Relaxed structures from a DFT study of interstitial Hf at the 30° Shockley partial in Si (Fd-3m)

They can include metastable forms and reference structures, such as a clean host or a free molecule. Learned potentials proposed many of the starting structures, and made any amorphous part.

The defect in the dipole's cell (HfSi576, charge +2), relaxed in r2SCAN:
577
Lattice="20.5541 -18.8822 0.9265 19.5229 18.8822 -0.7957 0 0 15.3992" pbc="T T T"
Si 11.994 9.027 -0.318
Si 27.567 9.82 -0.258
Si 16.499 5.885 -0.151
Si 25.38 6.666 -0.162
Si 25.363 9.017 -0.18
Si 14.231 9.814 -0.21
Si 14.256 12.185 -0.198
Si 16.55 3.53 -0.081
Si 23.224 3.529 -0.054
Si 23.17 5.881 -0.117
Si 18.724 6.666 -0.12
Si 18.707 9.022 -0.14
Si 20.93 9.804 -0.132
Si 20.941 12.16 -0.109
Si 23.16 12.946 -0.132
Si 16.501 12.952 -0.125
Si 16.559 15.311 -0.059
Si 23.197 15.302 -0.07
Si 21.016 2.738 -0.039
Si 18.802 16.103 -0.028
Si 12.38 -0.413 0.143
Si 18.913 -0.401 0.085
Si 14.551 0.387 0.071
Si 21.119 0.385 0.07
Si 12.423 -2.78 0.268
Si 25.741 -2.761 0.275
Si 28.087 -6.671 0.413
Si 10.289 -6.037 0.438
Si 10.284 -3.728 0.437
Si 30.323 -5.856 0.515
Si 30.336 -3.469 0.477
Si 8.05 -6.728 0.556
Si 5.879 -2.774 0.669
Si 32.597 -2.706 0.812
Si 5.958 -0.394 0.841
Si 3.796 0.407 0.927
Si 39.548 -0.411 1.046
Si 37.353 0.396 1.09
Si 32.817 -0.355 1.224
Si 4.069 2.761 1.158
Si 6.336 3.526 1.242
Si 6.379 5.89 1.319
Si 33.118 3.613 1.436
Si 33.14 5.951 1.487
Si 8.628 6.642 1.52
Si 10.877 9.831 1.582
Si 9.186 -0.626 1.717
Si 10.951 2.692 1.682
Si 30.911 2.896 1.712
Si 13.137 5.877 1.682
Si 28.673 6.771 1.668
Si 15.359 9.028 1.728
Si 28.679 9.096 1.661
Si 13.175 3.514 1.765
Si 26.525 3.559 1.835
Si 19.84 5.88 1.815
Si 26.492 5.91 1.764
Si 15.368 6.666 1.757
Si 22.056 6.664 1.809
Si 22.037 9.016 1.79
Si 17.591 9.806 1.78
Si 24.252 9.797 1.755
Si 24.255 12.146 1.776
Si 17.611 12.164 1.801
Si 19.84 12.948 1.824
Si 17.678 2.743 1.867
Si 24.333 2.747 1.88
Si 19.895 3.526 1.876
Si 19.893 15.305 1.888
Si 22.118 16.102 1.877
Si 15.596 -0.4 2.045
Si 22.239 -0.408 2.003
Si 28.826 -0.388 1.992
Si 11.247 0.366 2.039
Si 17.801 0.391 2.008
Si 24.428 0.393 1.99
Si 17.972 -16.121 2.093
Si 20.197 -15.322 2.073
Si 20.244 -12.966 2.15
Si 20.17 -3.541 2.12
Si 15.725 -2.753 2.132
Si 22.386 -2.759 2.13
Si 15.827 -12.155 2.206
Si 22.473 -12.183 2.167
Si 15.824 -9.806 2.233
Si 22.486 -9.824 2.199
Si 18.04 -9.027 2.194
Si 24.719 -9.048 2.247
Si 18.013 -6.675 2.183
Si 24.705 -6.686 2.229
Si 13.572 -5.901 2.247
Si 20.23 -5.895 2.175
Si 13.527 -3.549 2.195
Si 26.896 -3.538 2.235
Si 26.936 -5.901 2.308
Si 9.17 -2.885 2.329
Si 29.119 -2.717 2.318
Si 30.89 0.62 2.256
Si 29.202 -9.858 2.405
Si 11.387 -9.053 2.36
Si 11.377 -6.717 2.377
Si 31.456 -6.67 2.468
Si 6.942 -5.957 2.501
Si 6.961 -3.619 2.545
Si 33.702 -5.907 2.647
Si 33.752 -3.542 2.712
Si 7.255 0.362 2.696
Si 36.02 -2.778 2.802
Si 2.733 -0.412 2.842
Si 0.549 0.397 2.882
Si 36.305 -0.425 3.011
Si 34.141 0.38 3.067
Si 7.479 2.702 3.151
Si 34.208 2.757 3.299
Si 32.03 6.723 3.429
Si 9.749 3.428 3.538
Si 9.754 5.819 3.479
Si 11.996 9.022 3.533
Si 29.789 3.728 3.597
Si 29.79 6.037 3.57
Si 11.989 6.642 3.58
Si 14.235 9.804 3.642
Si 27.569 9.839 3.606
Si 14.319 2.736 3.733
Si 27.655 2.768 3.742
Si 16.494 5.885 3.702
Si 23.172 5.887 3.737
Si 18.721 6.665 3.733
Si 25.378 6.684 3.692
Si 18.706 9.022 3.711
Si 25.363 9.033 3.676
Si 20.93 9.805 3.719
Si 14.263 12.169 3.654
Si 20.946 12.162 3.741
Si 16.503 12.944 3.729
Si 23.169 12.947 3.718
Si 21.016 2.741 3.814
Si 16.545 3.527 3.773
Si 23.22 3.535 3.797
Si 16.564 15.301 3.795
Si 23.216 15.305 3.778
Si 18.801 16.1 3.827
Si 18.939 -0.399 3.931
Si 25.516 -0.407 3.935
Si 21.136 0.389 3.918
Si 27.687 0.401 3.875
Si 21.287 -16.119 3.987
Si 16.89 -15.314 4.039
Si 23.526 -15.324 4.017
Si 19.051 -2.752 4.034
Si 12.228 -0.428 4.05
Si 14.441 0.386 3.953
Si 16.923 -12.958 4.109
Si 23.58 -12.966 4.094
Si 19.143 -12.173 4.083
Si 19.147 -9.817 4.115
Si 21.371 -9.037 4.12
Si 21.348 -6.682 4.107
Si 16.903 -5.893 4.109
Si 23.573 -5.905 4.137
Si 16.845 -3.541 4.057
Si 23.517 -3.549 4.074
Si 12.416 -2.773 4.126
Si 25.736 -2.754 4.118
Si 25.821 -12.193 4.161
Si 12.511 -9.828 4.25
Si 25.844 -9.826 4.185
Si 14.716 -9.026 4.167
Si 14.693 -6.678 4.159
Si 28.085 -9.048 4.302
Si 28.092 -6.669 4.256
Si 10.244 -5.908 4.298
Si 10.225 -3.549 4.303
Si 30.349 -3.463 4.293
Si 8.041 -6.705 4.419
Si 30.331 -5.851 4.351
Si 5.92 -2.798 4.515
Si 32.637 -2.746 4.632
Si 6.132 -0.435 4.636
Si 3.923 0.387 4.741
Si 30.942 0.614 4.727
Si 39.54 -0.416 4.925
Si 33.004 -0.414 4.951
Si 37.366 0.394 4.965
Si 4.086 2.751 5
Si 6.348 3.515 5.077
Si 33.143 3.615 5.246
Si 6.386 5.883 5.161
Si 33.149 5.952 5.322
Si 30.946 2.863 5.408
Si 8.632 6.639 5.365
Si 10.876 9.833 5.43
Si 10.923 2.679 5.548
Si 13.127 5.867 5.537
Si 28.685 6.744 5.517
Si 28.685 9.076 5.515
Si 13.159 3.499 5.62
Si 26.496 5.904 5.607
Si 15.36 6.66 5.611
Si 15.356 9.024 5.584
Si 22.035 9.017 5.644
Si 17.589 9.803 5.633
Si 24.25 9.798 5.612
Si 24.249 12.146 5.636
Si 28.995 -0.366 5.705
Si 17.683 2.745 5.718
Si 24.337 2.744 5.725
Si 19.899 3.528 5.729
Si 26.53 3.552 5.652
Si 19.842 5.882 5.667
Si 22.057 6.665 5.661
Si 17.612 12.162 5.656
Si 19.842 12.949 5.675
Si 19.897 15.306 5.739
Si 22.125 16.104 5.722
Si 17.823 0.393 5.837
Si 24.424 0.391 5.842
Si 17.977 -16.12 5.938
Si 20.199 -15.318 5.926
Si 15.628 -0.401 5.855
Si 22.233 -0.408 5.865
Si 20.244 -12.962 5.999
Si 15.834 -12.152 6.047
Si 22.472 -12.176 6.019
Si 22.489 -9.817 6.048
Si 18.042 -9.026 6.045
Si 18.013 -6.674 6.036
Si 20.23 -5.895 6.026
Si 13.533 -3.555 6.044
Si 20.169 -3.541 5.971
Si 15.73 -2.755 5.974
Si 22.384 -2.76 5.978
Si 11.091 0.347 5.99
Si 15.826 -9.804 6.08
Si 24.723 -9.04 6.097
Si 24.714 -6.677 6.074
Si 13.577 -5.906 6.088
Si 26.949 -5.889 6.15
Si 26.916 -3.522 6.068
Si 29.152 -2.699 6.137
Si 11.388 -9.061 6.177
Si 11.38 -6.726 6.176
Si 29.203 -9.861 6.252
Si 31.452 -6.667 6.312
Si 9.143 -2.874 6.309
Si 6.934 -5.957 6.369
Si 6.943 -3.621 6.432
Si 33.704 -5.925 6.498
Si 33.76 -3.566 6.554
Si 7.092 0.391 6.649
Si 36.018 -2.781 6.652
Si 2.779 -0.409 6.656
Si 0.585 0.395 6.716
Si 36.261 -0.422 6.865
Si 34.095 0.414 6.875
Si 9.143 -0.622 6.963
Si 7.45 2.721 7.021
Si 34.203 2.77 7.127
Si 9.746 5.827 7.333
Si 32.035 6.726 7.264
Si 9.733 3.439 7.395
Si 29.829 3.59 7.383
Si 29.83 5.937 7.388
Si 11.984 6.647 7.432
Si 11.993 9.027 7.384
Si 25.383 6.668 7.538
Si 25.363 9.018 7.528
Si 14.232 9.809 7.498
Si 27.57 9.815 7.454
Si 14.259 12.177 7.515
Si 27.816 0.418 7.616
Si 14.329 2.734 7.579
Si 27.659 2.766 7.565
Si 16.548 3.532 7.621
Si 23.232 3.53 7.645
Si 16.497 5.888 7.553
Si 23.172 5.882 7.588
Si 18.722 6.667 7.583
Si 18.705 9.023 7.564
Si 20.928 9.805 7.571
Si 20.939 12.161 7.595
Si 23.158 12.948 7.572
Si 16.501 12.95 7.581
Si 23.195 15.303 7.634
Si 25.616 -0.408 7.731
Si 21.022 2.738 7.668
Si 16.56 15.309 7.651
Si 18.803 16.104 7.678
Si 21.292 -16.119 7.835
Si 12.377 -0.413 7.844
Si 18.914 -0.4 7.792
Si 14.548 0.388 7.774
Si 21.121 0.385 7.774
Si 16.892 -15.315 7.883
Si 23.533 -15.327 7.86
Si 23.583 -12.968 7.939
Si 19.143 -12.173 7.933
Si 16.839 -3.538 7.909
Si 23.526 -3.545 7.917
Si 19.047 -2.753 7.884
Si 16.923 -12.959 7.955
Si 25.826 -12.199 8.006
Si 19.149 -9.817 7.964
Si 25.846 -9.83 8.031
Si 14.712 -9.03 8.015
Si 21.373 -9.036 7.97
Si 14.684 -6.681 8.011
Si 21.353 -6.679 7.955
Si 16.895 -5.892 7.96
Si 23.58 -5.902 7.983
Si 12.422 -2.78 7.969
Si 25.752 -2.757 7.952
Si 12.498 -9.812 8.095
Si 28.085 -9.05 8.149
Si 28.091 -6.67 8.101
Si 10.289 -6.036 8.139
Si 10.283 -3.727 8.139
Si 30.34 -3.459 8.129
Si 30.328 -5.851 8.201
Si 8.051 -6.732 8.268
Si 5.877 -2.772 8.374
Si 32.633 -2.785 8.474
Si 5.955 -0.392 8.548
Si 3.791 0.407 8.636
Si 33.042 -0.463 8.752
Si 39.548 -0.411 8.766
Si 37.352 0.394 8.813
Si 4.067 2.761 8.86
Si 6.335 3.527 8.943
Si 6.378 5.891 9.02
Si 33.155 3.601 9.095
Si 33.146 5.944 9.157
Si 8.627 6.643 9.22
Si 31.05 0.494 9.324
Si 30.96 2.829 9.271
Si 28.705 6.697 9.326
Si 10.875 9.837 9.281
Si 9.186 -0.625 9.418
Si 10.95 2.692 9.382
Si 13.135 5.878 9.383
Si 15.356 9.029 9.436
Si 28.698 9.048 9.356
Si 13.173 3.515 9.465
Si 26.565 3.54 9.5
Si 19.84 5.879 9.517
Si 26.506 5.896 9.459
Si 15.365 6.667 9.461
Si 22.056 6.663 9.509
Si 22.036 9.016 9.493
Si 17.588 9.807 9.484
Si 24.251 9.798 9.458
Si 24.254 12.147 9.479
Si 17.608 12.166 9.508
Si 19.837 12.95 9.527
Si 28.879 -0.435 9.554
Si 24.483 0.391 9.641
Si 17.677 2.742 9.568
Si 24.358 2.744 9.578
Si 19.894 3.526 9.577
Si 19.889 15.307 9.595
Si 22.114 16.104 9.581
Si 15.594 -0.403 9.746
Si 22.272 -0.409 9.695
Si 11.245 0.367 9.74
Si 17.799 0.39 9.71
Si 17.968 -16.119 9.79
Si 20.195 -15.322 9.775
Si 20.243 -12.965 9.849
Si 20.174 -3.54 9.817
Si 15.724 -2.756 9.832
Si 22.394 -2.761 9.822
Si 15.835 -12.158 9.897
Si 22.473 -12.183 9.867
Si 15.825 -9.809 9.927
Si 22.487 -9.823 9.897
Si 18.042 -9.028 9.892
Si 24.721 -9.048 9.945
Si 18.015 -6.675 9.881
Si 24.707 -6.686 9.923
Si 13.572 -5.907 9.945
Si 20.234 -5.894 9.872
Si 13.526 -3.554 9.895
Si 26.898 -3.544 9.912
Si 26.942 -5.907 10.001
Si 9.17 -2.885 10.03
Si 29.135 -2.748 10.001
Si 29.201 -9.856 10.105
Si 11.392 -9.065 10.05
Si 11.376 -6.725 10.075
Si 31.448 -6.661 10.167
Si 6.941 -5.956 10.205
Si 6.961 -3.617 10.248
Si 33.695 -5.904 10.359
Si 33.74 -3.536 10.431
Si 7.257 0.364 10.397
Si 36.007 -2.769 10.507
Si 2.724 -0.41 10.554
Si 0.536 0.396 10.6
Si 36.236 -0.407 10.728
Si 34.047 0.417 10.746
Si 7.479 2.704 10.851
Si 34.189 2.778 10.997
Si 32.069 6.711 11.119
Si 9.749 3.431 11.238
Si 9.753 5.822 11.179
Si 11.993 9.027 11.234
Si 29.859 3.693 11.278
Si 29.828 6.036 11.273
Si 11.988 6.646 11.28
Si 14.229 9.814 11.348
Si 27.578 9.815 11.293
Si 14.317 2.734 11.431
Si 27.657 2.752 11.444
Si 16.493 5.882 11.402
Si 23.177 5.882 11.433
Si 18.719 6.664 11.432
Si 25.387 6.672 11.385
Si 18.705 9.021 11.411
Si 25.367 9.024 11.372
Si 20.929 9.806 11.419
Si 14.252 12.184 11.368
Si 20.945 12.163 11.441
Si 23.167 12.949 11.418
Si 16.494 12.954 11.432
Si 27.675 0.329 11.548
Si 21.022 2.738 11.51
Si 16.542 3.525 11.472
Si 23.23 3.528 11.49
Si 16.547 15.313 11.504
Si 23.217 15.306 11.478
Si 18.788 16.103 11.531
Si 25.482 -0.458 11.629
Si 18.949 -0.401 11.625
Si 21.153 0.386 11.607
Hf 30.11 1.128 11.565
Si 21.281 -16.119 11.691
Si 16.885 -15.313 11.741
Si 23.522 -15.325 11.719
Si 19.054 -2.754 11.732
Si 12.226 -0.43 11.749
Si 14.438 0.385 11.652
Si 16.918 -12.957 11.81
Si 23.577 -12.966 11.795
Si 19.141 -12.174 11.783
Si 19.146 -9.817 11.814
Si 21.371 -9.038 11.82
Si 21.348 -6.681 11.806
Si 16.903 -5.896 11.808
Si 23.577 -5.91 11.836
Si 23.514 -3.554 11.772
Si 16.845 -3.543 11.756
Si 12.416 -2.776 11.825
Si 25.752 -2.795 11.817
Si 25.819 -12.193 11.862
Si 12.51 -9.832 11.946
Si 25.842 -9.827 11.885
Si 14.72 -9.034 11.865
Si 14.692 -6.683 11.858
Si 28.082 -9.05 12.003
Si 28.085 -6.671 11.958
Si 10.246 -5.915 11.995
Si 10.226 -3.554 12.001
Si 30.329 -3.464 12.004
Si 8.046 -6.721 12.111
Si 30.319 -5.854 12.056
Si 5.919 -2.794 12.214
Si 32.585 -2.709 12.336
Si 6.135 -0.432 12.335
Si 3.927 0.389 12.44
Si 39.493 -0.412 12.634
Si 32.765 -0.336 12.584
Si 37.301 0.399 12.69
Si 4.086 2.752 12.699
Si 6.349 3.517 12.776
Si 6.387 5.885 12.861
Si 33.171 3.645 12.976
Si 33.15 5.978 13.044
Si 8.632 6.642 13.066
Si 10.875 9.839 13.131
Si 10.923 2.678 13.246
Si 13.127 5.867 13.235
Si 28.69 6.717 13.231
Si 28.692 9.061 13.203
Si 13.159 3.499 13.319
Si 26.497 5.891 13.302
Si 15.36 6.66 13.31
Si 15.355 9.023 13.281
Si 22.036 9.015 13.339
Si 17.588 9.804 13.331
Si 24.251 9.795 13.306
Si 24.251 12.144 13.33
Si 17.682 2.742 13.413
Si 24.339 2.742 13.422
Si 30.982 2.953 13.365
Si 19.898 3.526 13.423
Si 26.545 3.532 13.379
Si 19.842 5.879 13.362
Si 22.058 6.662 13.355
Si 17.611 12.163 13.352
Si 19.841 12.949 13.372
Si 19.896 15.307 13.435
Si 22.123 16.104 13.419
Si 15.629 -0.403 13.55
Si 17.825 0.39 13.53
Si 17.958 -16.119 13.648
Si 20.186 -15.32 13.628
Si 22.24 -0.412 13.557
Si 28.943 -0.378 13.642
Si 24.44 0.392 13.561
Si 20.237 -12.963 13.701
Si 22.468 -12.177 13.719
Si 22.486 -9.818 13.749
Si 18.044 -9.025 13.746
Si 18.014 -6.673 13.736
Si 20.231 -5.895 13.726
Si 13.533 -3.557 13.743
Si 20.17 -3.541 13.67
Si 15.73 -2.756 13.673
Si 22.388 -2.763 13.68
Si 11.092 0.347 13.689
Si 15.842 -12.146 13.755
Si 15.827 -9.8 13.785
Si 24.721 -9.042 13.798
Si 24.71 -6.678 13.779
Si 13.577 -5.91 13.787
Si 26.91 -3.525 13.79
Si 11.392 -9.069 13.878
Si 11.38 -6.73 13.874
Si 26.947 -5.894 13.858
Si 29.158 -2.729 13.884
Si 29.202 -9.858 13.954
Si 31.445 -6.66 14.02
Si 9.145 -2.875 14.006
Si 31.052 0.635 13.959
Si 6.936 -5.959 14.058
Si 6.945 -3.623 14.125
Si 33.685 -5.88 14.202
Si 33.72 -3.502 14.276
Si 2.777 -0.408 14.347
Si 7.097 0.393 14.346
Si 35.992 -2.761 14.358
Si 0.582 0.396 14.404
Si 36.153 -0.398 14.586
Si 33.922 0.406 14.647
Si 9.145 -0.623 14.66
Si 7.452 2.722 14.72
Si 34.169 2.768 14.877
Si 9.748 5.827 15.033
Si 32.031 6.739 14.993
Si 9.735 3.439 15.094
Si 11.985 6.647 15.13
Si 29.784 3.681 15.234
Si 29.806 6.007 15.154
Si 14.331 2.734 15.277
Si 27.637 2.774 15.316
Si 21.291 -16.12 15.532
Si 25.551 -0.413 15.492
Si 27.724 0.424 15.46
Si 16.873 -15.323 15.597
Si 23.532 -15.327 15.557
Si 23.582 -12.969 15.638
Si 19.136 -12.178 15.636
Si 16.839 -3.537 15.608
Si 23.518 -3.549 15.625
Si 19.047 -2.753 15.584
Si 16.913 -12.964 15.667
Si 25.825 -12.2 15.706
Si 19.145 -9.821 15.666
Si 25.844 -9.831 15.733
Si 14.713 -9.025 15.72
Si 21.37 -9.039 15.671
Si 14.684 -6.677 15.712
Si 21.349 -6.682 15.657
Si 16.896 -5.89 15.66
Si 23.575 -5.905 15.688
Si 12.498 -9.801 15.805
Si 28.083 -9.051 15.852
